{"compound": "In6GaPAs6", "space_group": "Imm2", "system": "+1.2% shear strain between [010] and [001]", "method": "LDA", "strain-induced change in total energy [meV atom⁻¹]": 0.470, "shear stress [GPa]": 0.475}
{"compound": "ZrHfS3Se", "space_group": "P3m1, trigonal", "system": "+3.6% biaxial strain in the (0001) plane, other dimensions held", "method": "MACE-MPA-0+D3(BJ) (machine-learned potential)", "lowest zone-center optical phonon frequency (negative if imaginary) [1/cm]": 19.82}
{"compound": "MoTa4C5", "space_group": "R-3m, rhombohedral", "method": "GGA-PBEsol", "volume [Å3/atom]": 10.8}
{"compound": "NbHf3C4", "space_group": "Pm-3m, cubic", "method": "MACE-MPA-0 (machine-learned potential)", "G_VRH [GPa]": 204.0, "E_Hill [GPa]": 497.4, "elastic stiffness c11 [GPa]": 603.2, "elastic stiffness c12 [GPa]": 141.7, "elastic stiffness c44 [GPa]": 187.8, "Hill-averaged Poisson ratio": 0.220}
{"compound": "Sn2Cu3Ni3", "space_group": "R3m, rhombohedral", "system": "at 6 GPa", "method": "GGA-PBEsol", "volume [Å3/atom]": 12.6}
{"compound": "AlScBi2O6", "space_group": "P4/mmm, tetragonal", "method": "MACE-MPA-0 (machine-learned potential)", "volume [Å3/atom]": 12.3}
{"compound": "Cu8Mn6V6Be9", "space_group": "Fm-3m, cubic", "method": "GGA-PBE", "cell length a [angstrom]": 11.01}
{"compound": "ordered Hf0.5Zr0.5O2", "space_group": "P4/mmm, tetragonal", "system": "at 2 GPa", "method": "GGA-PBE", "volume [Å3/atom]": 10.9}
{"compound": "InCu2ScS4", "space_group": "I-4, tetragonal", "system": "+0.75% biaxial strain in the (100) plane", "method": "MACE-MPA-0 (machine-learned potential)", "volume [Å3/atom]": 21.7}
{"compound": "rutile MgF2", "space_group": "P42/mnm, tetragonal", "system": "on the lattice of CoF2", "experiment": "unstrained MgF2 (P42/mnm): bulk modulus = 99.1 GPa", "method": "PET-OMat-S (machine-learned potential)", "bulk modulus K [GPa]": 69}
{"compound": "ZrTi2N2O", "space_group": "I4mm", "method": "MACE-MPA-0 (machine-learned potential)", "bulk modulus K [GPa]": 251}
{"compound": "Sn2BiKO6", "space_group": "Amm2, orthorhombic", "system": "-1% uniaxial strain along [010]", "method": "GGA-PBE", "largest K–ligand distance in the first coordination shell [angstrom]": 3.609, "average transverse strain [%]": 0.268}
{"compound": "MgLaLuO4", "space_group": "I4mm", "system": "at 4.5 GPa", "method": "GGA-PBEsol", "calculated minimum direct energy gap [eV]": 2.892}
{"compound": "Fe2LiNaSb2", "space_group": "P4mm, tetragonal", "method": "MACE-MPA-0 (machine-learned potential)", "G_VRH [GPa]": 9.47, "E_Hill [GPa]": 26.21, "elastic stiffness c11 [GPa]": 46.63, "elastic stiffness c12 [GPa]": 40.87, "elastic stiffness c13 [GPa]": 29.14, "elastic stiffness c33 [GPa]": 49.28}
{"compound": "ordered Sn0.2Si0.8C", "space_group": "R3m, rhombohedral", "system": "+1.5% uniaxial strain along [11-20]", "method": "GFN1-xTB (tight binding)", "remark": "doubtful", "average electron effective mass [m0]": 0.66}
{"compound": "Co2AlBi", "space_group": "P21", "system": "-0.5% uniaxial strain along [010]", "method": "GGA-PBE", "strain-induced change in total energy [meV atom⁻¹]": 0.155, "σ_uniaxial (tensile > 0) [GPa]": -0.652}
{"compound": "PtSnS2Se2", "system": "2D sheet, -1.2% biaxial strain in its plane", "method": "GLLB-SC", "average electron effective mass [m0]": 0.51}
{"compound": "Pd3Al2", "space_group": "Fmmm, orthorhombic", "method": "rVV10", "DOS near EF (about ±0.4 eV) [states/eV per atom]": 0.340}
{"compound": "NbZrSr2O6", "space_group": "P4/mmm, tetragonal", "system": "at 4 GPa", "method": "r²SCAN", "volume [Å3/atom]": 13.4}
{"compound": "SiC2", "space_group": "P-3m1, trigonal", "system": "+1% biaxial strain in the (0001) plane", "method": "non-SCC DFTB (tight binding)", "strain-induced change in total energy [meV atom⁻¹]": 3.314, "mean in-plane stress (negative in compression) [GPa]": 5.563}
{"compound": "Al2BiLaO6", "space_group": "I-42m, tetragonal", "system": "-1% uniaxial strain along [001]", "method": "r²SCAN", "remark": "doubtful", "hole effective mass (harmonic mean over directions) [m0]": 1.352}
{"compound": "AlGa2N3", "space_group": "P3m1, trigonal", "method": "MACE-MPA-0 (machine-learned potential)", "volume [Å3/atom]": 11.3}
{"compound": "HfTi5N6", "space_group": "P-1", "system": "-2.4% biaxial strain in the (100) plane", "method": "r²SCAN", "largest Hf–ligand distance in the first coordination shell [angstrom]": 2.189, "strain perpendicular to the (100) plane [%]": 1.060}
{"compound": "beta-MoGe2", "method": "r2SCAN+rVV10", "DOS near EF (about ±0.2 eV) [states/eV per atom]": 0.155, "avg. Fermi velocity vF [10⁵ m/s]": 4.173}